ThIrZn (P6̄2m)
functional: DFT-r2SCAN
net spin moment: 0.00 Bohr magnetons per atom

VO (P6̄m2)
functional: r²SCAN+U+rVV10
net spin moment: 0.00 Bohr magnetons per atom

Na₂Nb₄O₁₁ (C2/m)
functional: DFT-r2SCAN
net spin moment: 0.00 Bohr magnetons per atom

KNaSiO₃ (C2/m)
functional: DFT-r2SCAN
net spin moment: 0.00 Bohr magnetons per atom

LiInGe (P6₃mc)
functional: DFT-r2SCAN
net spin moment: 0.00 Bohr magnetons per atom

La5Cr3Tc3O18 (P1)
functional: r²SCAN+U
net spin moment: 0.00 Bohr magnetons per atom

Li₂FeF₆ (C2/m)
functional: r²SCAN+U
net spin moment: 0.00 Bohr magnetons per atom

ordered Ba₀.₅Ca₀.₅Zn (Pmc2₁)
functional: DFT-r2SCAN
net spin moment: 0.00 Bohr magnetons per atom